{"formula": "Sc4In3", "sg": "R-3, rhombohedral", "xc": "DFT-r2SCAN", "magnetic moment per atom [μB/atom]": 0.0}
{"formula": "LiHgPd2F8", "sg": "C2/m", "xc": "DFT-r2SCAN", "magnetic moment per atom [μB/atom]": 0.0}
{"formula": "SrPt3Ge", "sg": "P4/nmm, tetragonal", "xc": "DFT-r2SCAN", "N(E_F) with SOC [per eV per atom]": 0.29}
{"formula": "C14H15N3O", "sg": "P21, monoclinic", "xc": "r2SCAN+rVV10", "conduction-band density-of-states effective mass [mₑ]": 2.0, "conduction-band effective DOS at 300 K [cm⁻³]": 7.1e+19, "gap to the next-higher conduction band [eV]": 0.00, "hole effective mass [mₑ]": 5.0, "m_h* (DOS) [mₑ]": 6.0, "effective DOS N_v (T = 300 K) [cm⁻³]": 3.7e+20}
{"formula": "CsRbTl2Br8", "sg": "I-4, tetragonal", "xc": "r2SCAN+rVV10", "second-order elastic constant C11 [GPa]": 17.9, "second-order elastic constant C12 [GPa]": 11.8, "second-order elastic constant C13 [GPa]": 10.1, "second-order elastic constant C33 [GPa]": 15.8, "second-order elastic constant C44 [GPa]": 4.9, "second-order elastic constant C66 [GPa]": 5.7}
{"formula": "Ca5Pt", "sg": "Pnma, orthorhombic", "xc": "DFT-r2SCAN", "d_NN(Ca–Pt) [angstrom]": 2.87}
{"formula": "MnGeAsO", "sg": "P4/nmm, tetragonal", "xc": "r2SCAN+rVV10", "calculated VBM–CBM gap [eV]": 0.0}
{"formula": "SmMn6Sn6", "sg": "P6/mmm, hexagonal", "xc": "DFT-r2SCAN", "net magnetic moment excluding 4f moments [μB per formula unit]": 21.20, "magnetization μ₀M without 4f moments [T]": 0.95, "percentage spin polarisation at E_F without 4f moments": -25}
{"formula": "C2H6N10", "sg": "P-1, triclinic", "xc": "r2SCAN+rVV10", "number of 2p electrons per carbon atom in filled states": 2.2, "occupied C 2p band center relative to the valence band maximum [eV]": -6.28, "number of 1s electrons per hydrogen atom in filled states": 0.5, "occupied H 1s band center relative to the valence band maximum [eV]": -7.69, "number of 2p electrons per nitrogen atom in filled states": 3.5, "occupied N 2p band center relative to the valence band maximum [eV]": -4.89}
{"formula": "C4H14CdCl4N2", "sg": "P21/c", "xc": "r2SCAN+rVV10", "second-order elastic constant C44 [GPa]": 10.3, "second-order elastic constant C55 [GPa]": 11.3, "second-order elastic constant C66 [GPa]": 7.0, "second-order elastic constant C15 [GPa]": -6.5, "second-order elastic constant C25 [GPa]": -0.2, "second-order elastic constant C35 [GPa]": -0.9}
{"formula": "Ca3PdSn3Bi2", "sg": "P-62m", "xc": "r2SCAN+rVV10", "magnitude of C_Q(Pd) [MHz]": 23.3, "frequency of the uppermost Pd NQR line [MHz]": 6.98, "EFG V_zz (Sn) [×10²¹ V/m²]": -15.7, "Sn quadrupolar asymmetry parameter η_Q": 0.47, "EFG V_zz (Bi) [×10²¹ V/m²]": -68.6, "Bi quadrupolar asymmetry parameter η_Q": 0.00}
{"formula": "Ti6Co5Ga", "sg": "Immm, orthorhombic", "xc": "DFT-r2SCAN", "site-resolved magnetic moment (Ga) [μB]": 0.05}
{"formula": "Nd(SH)2Cl", "sg": "P21/m", "xc": "DFT-r2SCAN", "d_NN(H–S) [angstrom]": 1.34, "d_NN(Nd–Cl) [angstrom]": 2.95}
{"formula": "La2Rh4ZnSi3", "sg": "P-4m2", "xc": "DFT-r2SCAN", "N(E_F) [per eV per atom]": 0.64}
{"formula": "TlNpSnSe3", "sg": "P21/m, monoclinic", "xc": "r2SCAN+rVV10", "atomic volume [Å³/atom]": 30}
{"formula": "RbTlGe2Br6", "sg": "C2/c, monoclinic", "xc": "r2SCAN+rVV10", "EFG V_zz (Ge) [×10²¹ V/m²]": -8.87, "Ge quadrupolar asymmetry parameter η_Q": 0.10, "magnitude of C_Q(Ge) [MHz]": 42.0, "frequency of the uppermost Ge NQR line [MHz]": 7.00}
{"formula": "CaZnOS", "sg": "Pnma, orthorhombic", "xc": "DFT-r2SCAN", "number of 3d electrons per zinc atom in filled states": 9.9, "occupied Zn 3d band center relative to the valence band maximum [eV]": -5.33, "number of 2p electrons per oxygen atom in filled states": 5.4, "occupied O 2p band center relative to the valence band maximum [eV]": -2.30, "number of 3p electrons per sulfur atom in filled states": 5.4, "occupied S 3p band center relative to the valence band maximum [eV]": -1.84}
{"formula": "Ag3Co(CN)6", "sg": "P-31m, trigonal", "xc": "DFT-r2SCAN", "average atomic basin volume of silver from Bader analysis [Å^3]": 23.2, "average atomic basin volume of cobalt from Bader analysis [Å^3]": 7.7, "average atomic basin volume of carbon from Bader analysis [Å^3]": 10.5, "average atomic basin volume of nitrogen from Bader analysis [Å^3]": 20.7}
{"formula": "Ca3MgMnO6", "sg": "R-3c, rhombohedral", "xc": "r2SCAN+U", "average atomic basin volume of calcium from Bader analysis [Å^3]": 11.3, "average atomic basin volume of magnesium from Bader analysis [Å^3]": 4.8, "average atomic basin volume of manganese from Bader analysis [Å^3]": 6.4, "average atomic basin volume of oxygen from Bader analysis [Å^3]": 13.5}
{"formula": "SrIr4Ga6", "sg": "P-6m2, hexagonal", "xc": "DFT-r2SCAN", "average atomic basin volume of strontium from Bader analysis [Å^3]": 16.9, "average atomic basin volume of iridium from Bader analysis [Å^3]": 22.1, "average atomic basin volume of gallium from Bader analysis [Å^3]": 13.3}
{"formula": "Y6Bi3Sb2Se", "sg": "C2/m", "xc": "r2SCAN+rVV10", "formation energy from the elements [eV/atom]": -1.4}
{"formula": "CaCu5Al7", "sg": "Imm2", "xc": "DFT-r2SCAN", "reflectance at a wavelength of 450 nm [%]": 66, "reflectance at a wavelength of 550 nm [%]": 63, "reflectance at a wavelength of 633 nm [%]": 62, "reflectance at a wavelength of 650 nm [%]": 62}
{"formula": "MgNb2Pd9", "sg": "P4/mmm", "xc": "DFT-r2SCAN", "ρλ along the worst axis [×10⁻¹⁶ Ω m²]": 101}
{"formula": "ScHfNi2Sb2", "sg": "I-42d, tetragonal", "xc": "DFT-r2SCAN", "3d-projected local density of states at the Fermi level per eV per scandium atom": 0.53, "5d-projected local density of states at the Fermi level per eV per hafnium atom": 0.63, "3d-projected local density of states at the Fermi level per eV per nickel atom": 0.31, "5s-projected local density of states at the Fermi level per eV per antimony atom": 0.010, "5p-projected local density of states at the Fermi level per eV per antimony atom": 0.15}
{"formula": "Rb4FeTeCl12", "sg": "P4/mmm", "xc": "r2SCAN+U+rVV10", "number of 5p electrons per tellurium atom in filled states": 2.6, "number of 3p electrons per chlorine atom in filled states": 5.5, "occupied Cl 3p band center relative to the Fermi level [eV]": -1.95}
{"formula": "Y6ZnTe3Se2", "sg": "C2/m, monoclinic", "xc": "r2SCAN+rVV10", "average net Bader charge per Y atom [e]": 1.66, "average net Bader charge per Zn atom [e]": -2.32, "average net Bader charge per Te atom [e]": -1.48, "average net Bader charge per Se atom [e]": -1.61}
{"formula": "RbPaS3", "sg": "Pm-3m, cubic", "xc": "r2SCAN+rVV10", "CBM effective mass [mₑ]": 3.90}
{"formula": "C10H10N4NiS4", "sg": "C2/c, monoclinic", "xc": "r2SCAN+rVV10", "splitting of the top two valence bands [eV]": 0.00}
{"formula": "BaSrS2", "sg": "R-3m, rhombohedral", "xc": "r2SCAN+rVV10", "conduction-band density-of-states effective mass [mₑ]": 1.1, "conduction-band effective DOS at 300 K [cm⁻³]": 2.7e+19, "gap to the next-higher conduction band [eV]": 2.88, "hole effective mass [mₑ]": 0.96, "m_h* (DOS) [mₑ]": 1.7, "effective DOS N_v (T = 300 K) [cm⁻³]": 5.7e+19}
{"formula": "C11H10CdN2O5", "sg": "P-1", "xc": "r2SCAN + spin-orbit coupling", "energy separation of the spin-split valence bands [meV]": 0.00, "valence-band spin-splitting coefficient α [eV Å]": 0.00, "spin-splitting energy ΔE (CB) [meV]": 0.00, "conduction-band spin-splitting coefficient α [eV Å]": 0.00}
{"formula": "Tl2Pb(SeO4)2", "sg": "R-3m, rhombohedral", "xc": "r2SCAN+rVV10", "average net Bader charge per Tl atom [e]": 0.85, "average net Bader charge per Pb atom [e]": 1.54, "average net Bader charge per Se atom [e]": 2.93, "average net Bader charge per O atom [e]": -1.14}
{"formula": "Mg2PtAl3", "sg": "P63/mmc, hexagonal", "xc": "DFT-r2SCAN", "N(E_F) [per eV per atom]": 0.27}